First-principles data

According to PET-OMat-S (machine-learned potential), Ti5RhPd4 in P4/mmm has a volume of 15.5 Å³/atom.

According to PET-OMat-S (machine-learned potential), Ta3NbPt4Si4 in Pm has a volume of 15.3 Å³/atom.